DFT results

We ran optB88-vdW//rev-vdW-DF2 on the dissociation of adsorbed Rh(CH$_2$CHCH$_2$)$_3$ into adsorbed Rh(CH$_2$CHCH$_2$)$_2$(CH$_2$CHCH) and H on NH-precovered Rh(111) (3.8 NH per nm²) (1.57 nm² cell) (remark: the same calculation in rev-vdW-DF2 missed its lab check on clean surfaces' barriers) and found that its activation barrier relative to the adsorbed reactant is 1.01 eV. We ran r²SCAN+rVV10//rev-vdW-DF2 on MoO$_2$Cl$_2$* → MoOCl$_2$* + O* on Mo(111) (remark: the same calculation in rev-vdW-DF2 missed its lab check; it probably has a faster way to split) and found that its activation barrier relative to the adsorbed reactant is 0.64 eV and its E$_{TS}$ − E(gas-phase reactant) is -6.19 eV. We ran RPBE//rev-vdW-DF2 on N$_2$H$_4$* decomposition to 2 NH$_2$* on the (0001) surface of ruthenium already carrying 1.9 cyclopentadienyl (Cp) groups per square nanometer (1.59 nm² cell) and found that its activation barrier relative to the adsorbed reactant is 0.20 eV and its E$_{TS}$ − E(separately adsorbed products) is 2.04 eV. We ran rev-vdW-DF2 on CH$_3$* → CH$_2$* + H* on Ir(111) (remark: this method missed its lab check) and found that its activation barrier relative to the adsorbed reactant is 0.31 eV. When CHNH$_2$(ads) → NH$_2$(ads) + CH(ads) on Si-terminated t-WSi$_2$(112) is calculated with RPBE//rev-vdW-DF2 (remark: the surface itself rearranges), the activation barrier relative to the adsorbed reactant is 0.67 eV. We ran RPBE//rev-vdW-DF2 on the MoSi$_2$(10-11) surface reaction CH$_2$OH* → CHOH* + H* (hexagonal crystal structure, Si-terminated slab) (remark: the surface itself rearranges) and found that its activation barrier relative to the adsorbed reactant is 0.92 eV. We ran RPBE//rev-vdW-DF2 on the reaction SiBrCl* → SiCl* + Br* on Si-terminated C54-TiSi2(111) (remark: the saddle has no imaginary mode on a rigid slab; the saddle is mainly another motion than the bond's breaking) and found that its activation barrier relative to the adsorbed reactant is 0.62 eV. When the reaction Al(acac)Cl* → AlCl* + acac* on Al-terminated θ-CuAl2(001) (acac: acetylacetonate) is calculated with rev-vdW-DF2 (remark: this method missed its lab check; the surface itself rearranges; DFT didn't follow the whole path), the activation barrier relative to the adsorbed reactant is 0.74 eV.